DFT results

Ba6SSe4 in C2/m, +2% isotropic strain within the (100) plane by r2SCAN → maximum distance from S to its first-shell neighbors 3.286 Å, out-of-plane strain normal to (100) -1.688 %
praseodymium oxysulfide in P-3m1, +1.5% isotropic strain within the (11-20) plane by PBEsol+U+SOC → largest single-site spin moment (m_max) 1.864 Bohr magnetons, magnitude of the largest atomic orbital magnetic moment 1.596 Bohr magnetons
HfSTe7Zr3 in P3m1, +0.8% isotropic strain within the (0001) plane by MVS → electronic density of states near the Fermi level (within about 0.4 eV) 0.164 states/eV per atom
Ca2CrF10Mn in P-1, external pressure of 6 GPa by PBEsol → magnetization M 0.5 Bohr magnetons per atom
Se8SnTa2V in P3m1, -2% axial strain in the [11-20] direction by rev-vdW-DF2 → atomic volume 23 Å3/atom
ZrTa6Nb2 in P-3m1 by WC → calculated VBM–CBM gap 0.0 eV
CuCoRhF6 in P312, spins parallel by HSE06 → magnetization M 0.3 Bohr magnetons per atom
Cd2HgSeTe3Zn in Pmm2 by TASK → effective mass of electrons 0.11 m0
FeIrNiAl in Pmmm by MS-B86bl → atomic volume 13 Å3/atom
RhTeZn in F-43m, -1.2% isotropic strain within the (110) plane by PET-OMAD-S (machine-learned potential) → energy relative to the unstrained structure 1.591 meV atom⁻¹, average in-plane stress (tensile positive) -1.150 GPa
ordered Cs0.5K2.5Sb in P3m1 by rev-vdW-DF2 (remark: doubtful: it includes the strain energy of another functional's geometry) → formation energy per atom -0.4 eV/atom
A15 AlV3, (001) biaxial strain, ε_∥ = +1.5%, ε_⊥ = 0 by r2SCAN → mean nearest-neighbor separation 2.455 Å, minimum first-shell coordination distance d_min of V 2.364 Å, maximum distance from V to its first-shell neighbors 2.981 Å
InMnRh2 in P4/mmm, -2% isotropic strain within the (001) plane by HSE06 → magnetization M 1.2 Bohr magnetons per atom
CdMnS2 in Cm, +0.5% biaxial strain in the (100) plane by MACE-MPA-0 (machine-learned potential) → energy relative to the unstrained structure 0.294 meV atom⁻¹, average in-plane stress (tensile positive) 0.388 GPa
Mn2PtIn3 in P4/mmm, on the lattice of Mn2NiIn3 by SOGGA → electronic density of states near the Fermi level (within about 0.2 eV) 0.589 states/eV per atom, spin polarisation in the vicinity of the Fermi level 7.16 %, largest single-site spin moment (m_max) 2.757 Bohr magnetons
F6InVZn in P312, AFM, alternating (10-11) planes by HSE06 → largest single-site spin moment (m_max) 1.876 Bohr magnetons